SiO2(101) (α-cristobalite, 4.9 single silanols/nm²), band of the symmetric Si-C stretch of CH3 bonded to Si (mixed with the symmetric Si-O stretch of O bonded to two Si; one mode per cell) at the reacting site before the step O-SiMe3* + WF6 → O-WF5* + SiMe3F (earlier: SiMe3(NMe2) binds at O-H and loses NMe2 as HNMe2), 1.6 nm² cell
functional: r2SCAN+rVV10
remark: not checked against measurements; less sure, as it couples to atoms that were held
infrared intensity per cell for polarization perpendicular to the surface: 5.8 km/mol